Computed values

Task: estimate the DFT (r2SCAN) result for orthorhombic Sn2In3Ni5 (Cmcm).
Answer: states at the Fermi level 0.40 per eV per atom

Task: estimate the DFT (r2SCAN) result for orthorhombic CuZr6C4 (Cmcm).
Answer: states at the Fermi level 0.38 per eV per atom

Q: What does DFT (r2SCAN) give for La6O5N (C2/m)?
A: The states at the Fermi level is 0.42 per eV per atom.

Task: estimate the DFT (r2SCAN) result for tetragonal Mn9LaSi4 (I4/mcm).
Answer: states at the Fermi level 0.66 per eV per atom

Task: estimate the DFT (r2SCAN) result for orthorhombic Ni2SiP (Pbca).
Answer: states at the Fermi level 0.35 per eV per atom

Task: estimate the DFT (r2SCAN) result for orthorhombic Fe5CrTi6 (Immm).
Answer: states at the Fermi level 0.58 per eV per atom

Task: estimate the DFT (r2SCAN) result for hexagonal GaCu6Ge (P-6m2).
Answer: states at the Fermi level 0.30 per eV per atom

Q: What does DFT (r2SCAN) give for monoclinic Ni19Gd3B10 (C2/m)?
A: The states at the Fermi level is 0.52 per eV per atom.

Q: What does DFT (r2SCAN) give for rhombohedral Ga4Pd2NiY (R-3m)?
A: The states at the Fermi level is 0.39 per eV per atom.

Q: What does DFT (r2SCAN) give for monoclinic AuTeO4 (P21/c)?
A: The states at the Fermi level is 0.061 per eV per atom.

Task: estimate the DFT (r2SCAN) result for tetragonal PtPdRh2 (P4mm).
Answer: states at the Fermi level 1.50 per eV per atom

Q: What does DFT (r2SCAN) give for rhombohedral Sn2Zn2Mg2La (R-3m)?
A: The states at the Fermi level is 0.26 per eV per atom.

Q: What does DFT (r2SCAN) give for monoclinic Zn3PtNi (C2/c)?
A: The states at the Fermi level is 0.28 per eV per atom.

Q: What does DFT (r2SCAN) give for orthorhombic Sn5Co6Sm3 (Immm)?
A: The states at the Fermi level is 0.66 per eV per atom.

Task: estimate the DFT (r2SCAN) result for monoclinic Co4La3Ge4 (C2/m).
Answer: states at the Fermi level 0.43 per eV per atom

Q: What does r2SCAN+U give for monoclinic VYb2GdO6 (C2/m)?
A: The states at the Fermi level is 1.05 per eV per atom.